## trigonal Li7In2 (P-3m1, No. 164)
r²SCAN results
states at the Fermi level per eV per atom of its element (In 5s): 0.043
states at the Fermi level per eV per atom of its element (In 5p): 1.54

## NiZn (C2/m)
r²SCAN results
width of hyperbolic range: 0.00 eV
mean interband ε2 from 800 to 2500 nm: 28